We ran r²SCAN+D3(BJ) on Cl3 Cu1 (C2/m, no. 12) (-2.4% uniaxial strain along [001]) and found that its maximum zone-centre phonon frequency ω_max of the modelled cell is 298.4 cm^-1, its maximum spin magnetic moment on a single atom is 0.780 Bohr magnetons, its ΔE vs. the undeformed cell is 0.939 meV per atom and its uniaxial stress σ (positive in tension) is -0.595 GPa.
We ran LDA on Be2 S1 Se1 (Imma, no. 74) and found that its maximum zone-centre phonon frequency ω_max of the modelled cell is 678.1 cm^-1 and its mixing energy relative to BeSe and BeS in the P4/nmm structure is 0.753 meV per atom.
When Cl4 F2 K2 Si1 (C2/m, no. 12) is calculated with SevenNet-0 (machine-learned potential), the maximum zone-centre phonon frequency ω_max of the modelled cell is 927.1 cm^-1.
When Ba1 I2 O4 (Ccce, no. 68) is calculated with SevenNet-l3i5 (machine-learned potential), the maximum zone-centre phonon frequency ω_max of the modelled cell is 697.4 cm^-1.